r²SCAN predicts that Ca2LaNbO6 (C2/m) has an energy of formation of -3.3 eV per atom.

r²SCAN predicts that MgSb2Sn2 (R-3m) has an elastic constant C33 of 62.13 GPa, an elastic constant C44 of 24.05 GPa, a Poisson's ratio (Hill average) of 0.261, a longitudinal speed of sound in a polycrystal of 3.637 km/s, a transverse speed of sound in a polycrystal of 2.067 km/s and an elastic Debye temperature of 224.1 K.

r²SCAN gives AgCu4Ni3 (P2/m) a density of states within about 0.2 eV of the Fermi level of 0.623 states/eV per atom, a spin polarisation near the Fermi level of -35.42 % and a largest spin moment on one atom of 0.354 μB.

GGA-PBEsol predicts that BaZr4O9 (Pmmn) has an energy of formation of -3.4 eV per atom.

MACE-MPA-0 (machine-learned potential) gives BCFeNb (P4/nmm) an energy of formation of -0.3 eV per atom.

PET-OMat-S (machine-learned potential) predicts that AgBa6In3Zn2 (Immm) has a volume of 37 Å³ per atom.

r²SCAN predicts that CuNaS (P63/mmc) has an energy of formation of -0.8 eV per atom.

mTASK gives ordered Sr0.5Ca0.5RuO3 (P4/mmm) (lattice fixed to that of SrCaSn2O6) a net moment of 0.5 μB per atom.